bare bixbyite In2O3(111), Cl atom (bonded to 2 In of the surface) of reacted Cl2 (split into Cl (on O) and Cl (on In)), coverage 0.56 per nm²
functional: r²SCAN+rVV10
remark: other products may be lower
min. Cl-In bond length (to surface): 2.63 angstrom
d_max(Cl–In) to the surface: 2.76 angstrom
vertical distance above the highest heavy atom of the adsorbate-free surface: 0.8 angstrom